{"formula": "U2NpO6", "sg": "P-3m1", "xc": "r2SCAN+U shifted to the HSE06 gap", "refractive index at 589 nm (across c)": 2.75, "refractive index at 589 nm (along c)": 2.98}
{"formula": "Ba1 Cd1 O1 Po1", "sg": "#186", "xc": "r2SCAN shifted to the HSE06 gap + SOC", "refractive index at 589 nm (across c)": 2.74, "refractive index at 589 nm (along c)": 2.59}